Calculated properties

formula, space group, case, method, result
MoWO4, P4/mmm, -, HISS, highest zone-centre vibration of the computed cell 755.4 cm⁻¹; largest spin moment on one atom 1.498 μB
Ba3As2P4N8O6, P-1, -, DFT (r2SCAN), highest zone-centre vibration of the computed cell 1181 cm⁻¹; energy of mixing from Ba3P6N8O6 and Ba3As6N8O6 in the P-3 structure -1.046 meV/atom
KH2N, Cm, -, PET-OMat-S (machine-learned potential), highest zone-centre vibration of the computed cell 3361 cm⁻¹
Hg3Cu, Pm-3m, -, MACE-MPA-0 (machine-learned potential), highest zone-centre vibration of the computed cell 113.6 cm⁻¹
As2NbP4Ta5, "P1, triclinic", -, DFT (r2SCAN), highest zone-centre vibration of the computed cell 404.2 cm⁻¹; energy of mixing from Nb3AsP2 and Ta3AsP2 in the Fdd2 structure -0.816 meV/atom
Ga2SSe2, "Cm, monoclinic", -, hybrid DFT (HSE06), highest zone-centre vibration of the computed cell 378.1 cm⁻¹; energy of mixing from Ga2S3 and Ga2Se3 in the Cm structure 7.074 meV/atom
ordered K0.5Li1.5O, "Pn-3m, cubic", -, DFT (PBEsol), highest zone-centre vibration of the computed cell 549.1 cm⁻¹
Bi2Se2Te, "C2/m, monoclinic", -, DFT (LDA), highest zone-centre vibration of the computed cell 167.4 cm⁻¹
S4Se2Zr3, "P31m, trigonal", -, HSE06+D3, highest zone-centre vibration of the computed cell 328.1 cm⁻¹
CdScSn, "Cmcm, orthorhombic", -, PET-MAD-S 1.6 (machine-learned potential), highest zone-centre vibration of the computed cell 233.2 cm⁻¹
Cl6Cu2NaSc, "R-3, rhombohedral", -, DFT (r2SCAN), highest zone-centre vibration of the computed cell 308.4 cm⁻¹
BrFr6IO2, "P-6m2, hexagonal", -, DFT (r2SCAN), highest zone-centre vibration of the computed cell 301.9 cm⁻¹; energy of mixing from Fr3OI and Fr3OBr in the P63/mmc structure 2.163 meV/atom
Bi2CaMgN6Zn2, "P1, triclinic", -, DFT (r2SCAN), highest zone-centre vibration of the computed cell 640.3 cm⁻¹; energy of mixing from CaMg3Bi2N6 and CaZn3Bi2N6 in the P1 structure -1.722 meV/atom
silicon diselenide, "P-3m1, trigonal", -, HSE06+D3, highest zone-centre vibration of the computed cell 488.4 cm⁻¹
rock-salt barium telluride, "Fm-3m, cubic", -, DFT (r2SCAN), highest zone-centre vibration of the computed cell 99.97 cm⁻¹
ordered PbSe1.5S0.5, "Fmm2, orthorhombic", -, BEEF-vdW, highest zone-centre vibration of the computed cell 348.8 cm⁻¹
BiCaCdK2Sb, "I212121, orthorhombic", -, DFT (r2SCAN), highest zone-centre vibration of the computed cell 203.4 cm⁻¹; energy of mixing from K2CaCdSb2 and K2CaCdBi2 in the P-4m2 structure 1.082 meV/atom
ClF2K3, "Immm, orthorhombic", -, DFT (r2SCAN), highest zone-centre vibration of the computed cell 244.3 cm⁻¹
Cd3S2Se2Zn, "Cm, monoclinic", -, PET-OMat-S (machine-learned potential), highest zone-centre vibration of the computed cell 264.6 cm⁻¹; energy of mixing from Cd2SSe and Zn2SSe in the Cm structure 14.79 meV/atom
Ag2H6LiRh, "Fm-3m, cubic", -, vdW-DF3-opt1, highest zone-centre vibration of the computed cell 2056 cm⁻¹; Poisson's ratio (Hill average) 0.402; longitudinal speed of sound in a polycrystal 3.919 km/s; transverse speed of sound in a polycrystal 1.590 km/s; elastic Debye temperature 262.3 K
O6Si2Sn, "C2, monoclinic", -, DFT (PBEsol), highest zone-centre vibration of the computed cell 1053 cm⁻¹; energy of mixing from SiO2 and SnO2 in the P3221 structure 9.227 meV/atom
Cl4F4KRb3, "Amm2, orthorhombic", -, hybrid DFT (HSE06), highest zone-centre vibration of the computed cell 484.4 cm⁻¹; energy of mixing from RbClF and KClF in the I4/mmm structure 3.476 meV/atom
BrILa2O2, "P4mm, tetragonal", -, MACE-MPA-0 (machine-learned potential), highest zone-centre vibration of the computed cell 491.9 cm⁻¹
Cs4PdPtH4, Cmmm, -, hybrid DFT (HSE06), highest zone-centre vibration of the computed cell 1950 cm⁻¹; energy of mixing from Cs2PdH2 and Cs2PtH2 in the I4/mmm structure -0.331 meV/atom
Au2CaYZn2, "C2/m, monoclinic", -, PET-MAD-S 1.6 (machine-learned potential), highest zone-centre vibration of the computed cell 197.6 cm⁻¹
Fe3GaZn2, P6/mmm, on the lattice of Fe3GaSn2, MACE-MPA-0 (machine-learned potential), highest zone-centre vibration of the computed cell 214.6 cm⁻¹
copper indium sulfide, "C2/m, monoclinic", -, DFT (r2SCAN), highest zone-centre vibration of the computed cell 421.2 cm⁻¹
Ni2PdTi6W3, "Immm, orthorhombic", -, SevenNet-l3i5 (machine-learned potential), highest zone-centre vibration of the computed cell 243.7 cm⁻¹; energy of mixing from Ti2WNi and Ti2WPd in the Fm-3m structure -0.798 meV/atom
Al3InMg2Se8, "R-3m, rhombohedral", -, DFT (r2SCAN), highest zone-centre vibration of the computed cell 351.8 cm⁻¹; energy of mixing from MgAl2Se4 and MgIn2Se4 in the Fd-3m structure 10.36 meV/atom
AuRh3Zn2, "P4/mmm, tetragonal", -, PET-OMAD-S (machine-learned potential), highest zone-centre vibration of the computed cell 255.9 cm⁻¹
Bi2S6SbSc, "P1, triclinic", -, DFT (PBEsol), highest zone-centre vibration of the computed cell 330.7 cm⁻¹; energy of mixing from ScBi3S6 and ScSb3S6 in the R-3 structure 2.134 meV/atom
Hg4SSe2Te, "I-42m, tetragonal", -, DFT (r2SCAN), highest zone-centre vibration of the computed cell 235.2 cm⁻¹